Mg2Al2Te5 (P-3m1); r²SCAN+rVV10; computed band gap 1.12 eV
phosgenite (Pb₂(CO₃)Cl₂); HSE; computed band gap 4.33 eV
SrCu₄Au₃O₁₂ (#204); HSE; computed band gap 0.00 eV
AuInS2 (I-42m); HSE; computed band gap 2.84 eV
CsBaPaO4 (I4mm); HSE; computed band gap 5.05 eV
NH₄BC₄N₄ (#88); r²SCAN+rVV10; computed band gap 6.57 eV
CuNi₂Te₄ (#227); HSE; computed band gap 0.00 eV
MnSn₂SbSe₅ (#36); HSE; computed band gap 0.28 eV
Y₅ZrCu₄ (#123); r²SCAN; computed band gap 0.00 eV
AlCrRhO6 (P42nm); HSE; computed band gap 0.21 eV
Ac2MgFeO6 (C2/m); r²SCAN+U; computed band gap 0.36 eV
Eu2CrO3 (Immm); HSE; computed band gap 0.71 eV
Tl₃LaTm₂Te₆ (#12); HSE (remark: 4f levels left out); computed band gap 1.09 eV
KCuNpS₃ (#63); HSE; computed band gap 1.98 eV
K₅CrO₄F₂ (#38); r²SCAN+U; computed band gap 0.66 eV
BaSm₂ZnO₅ (#62); r²SCAN (remark: 4f levels left out); computed band gap 3.53 eV
CaMnOS (P63mc); HSE; computed band gap 3.72 eV
Pb₃Yb₄O₁₂ (#2); HSE; computed band gap 2.51 eV
Sc₃ZrRh (#12); r²SCAN; computed band gap 0.00 eV
Ca₂MnPtO₆ (#12); HSE; computed band gap 1.53 eV
Li₄TiSnO₆ (#5); HSE; computed band gap 4.95 eV
NaLiWF6 (C2/c); HSE; computed band gap 2.11 eV
Ba3FeSb2O9 (C2/m); r²SCAN+U; computed band gap 0.00 eV
BaIn₂Te₄ (#125); HSE; computed band gap 1.49 eV